Formula & Symmetry & Case & Functional & Remark & ¹⁸⁹Os anisotropic hyperfine parameter b (A$_∥$ = a + 2b) [MHz] \\
\hline
monoclinic Ga$_2$O$_3$ & - & substitutional Os on the Ga site (Os$_{\mathrm{Ga}}$), charge +1, spin 1, on the Ga site with 6 O at a mean 2.00 Å, about Cs symmetry, nucleus: Os with 6 O at 1.96 to 2.06 Å, part of the defect and with the most spin & r²SCAN on HSE06 geometries & transition-metal guests' couplings missed their lab check; the orbital term is left out, and may be large; the isotropic part lacks core polarization; in a test radical the isotropic part was over 25% off the all-electron value & 38.8 \\
4H-SiC & P6$_3$mc, #186 & substitutional Os on the Si site (Os$_{\mathrm{Si}}$), 4H polytype, charge -1, spin 1/2, on the hexagonal site of Si, about Cs symmetry, nucleus: Os with 4 C at 2.00 to 2.06 Å, part of the defect and with the most spin & DFT-HSE06 & transition-metal guests' couplings missed their lab check; the orbital term is left out, and may be large; the isotropic part lacks core polarization; in a test radical the isotropic part was over 25% off the all-electron value & 82.4 \\